Simulation summary

Task: estimate the DFT-r2SCAN result for Mg10Si3O14(OH)4 in Pnnm, no. 58.
Answer: shear modulus 99.5 GPa, Young's modulus 245 GPa, Poisson ratio 0.23, density 3.31 g/cm³, hydrostatic bulk modulus 152 GPa and universal anisotropy index 0.04
In experiments on it, the shear modulus is 96.99 GPa (superhydrous B, Hill average of single-crystal elastic constants), the Poisson's ratio is 0.24 (superhydrous B, Hill average of single-crystal elastic constants), the density is 3.327 g/cm³ (superhydrous B, from X-ray cell) and the bulk modulus is 142.6 GPa (superhydrous phase B, quartz pressure standard, diamond anvil cell).

Task: estimate the r2SCAN+rVV10 result for Zr4PTe5 in C2/m, no. 12.
Answer: shear modulus 39.9 GPa, Young's modulus 97.6 GPa, Poisson ratio 0.22, density 6.46 g/cm³, hydrostatic bulk modulus 58.6 GPa and universal anisotropy index 0.35

Q: What does DFT-r2SCAN give for Ba5Ga6H2 in P-3c1, no. 165?
A: The shear modulus is 16.3 GPa, the Young's modulus is 41.4 GPa, the Poisson ratio is 0.27, the density is 4.85 g/cm³, the hydrostatic bulk modulus is 30.1 GPa and the universal anisotropy index is 0.26.

Task: estimate the DFT-r2SCAN result for CaYIr4Ge4 in P4/mmm.
Answer: shear modulus 80.7 GPa, Young's modulus 205 GPa, Poisson ratio 0.27, density 11.1 g/cm³, hydrostatic bulk modulus 147 GPa and universal anisotropy index 0.15